TASK predicts that an O vacancy near the interface of SiO2 on Si(001) (model 3) (2.7 Å into the amorphous SiO2 from interface 1, at a site bonded to 2 Si) (remark: one site in one model; one charge is only metastable; the same calculation in HSE06 missed its lab check) has an E(+1/0) − E_V, with E_V of Si of -3.76 eV.
HSE06 gives interstitial H near the interfaces of the Si(110)/SiO2/HfO2 stack (1.7 Å into the amorphous HfO2 from interface 3, the second interface of SiO2 with HfO2, bonded to 1 O at charge +1, bonded to 2 Hf at charge -1) (remark: one site in one model; one charge is only metastable; this method missed its lab check) an E(+1/-1) − E_V, with E_V of Si of 1.46 eV, a CTL (+1/-1) depth below the Si CBM of -0.34 eV, a thermodynamic transition level ε(+1/-1) relative to the valence band maximum of amorphous HfO2 of 4.10 eV, a conduction band minimum of amorphous HfO2 minus the (+1/-1) charge transition level of 1.46 eV, a thermodynamic transition level ε(+1/-1) relative to the valence band maximum of amorphous SiO2 of 4.70 eV and a conduction band minimum of amorphous SiO2 minus the (+1/-1) charge transition level of 2.77 eV.
r²SCAN predicts that the hydrogen–nitrogen-vacancy complex in the vicinity of the Si(001)–Si3N4 interface (z = 0.1 Å into Si, with z = 0 at interface 1) (remark: one site in one model; one charge is only metastable; includes a wider rearrangement of the stack; the same calculation in HSE06 missed its lab check) has an E(+2/+1) − E_V, with E_V of Si of -0.50 eV and an E(+1/0) − E_V, with E_V of Si of -0.32 eV.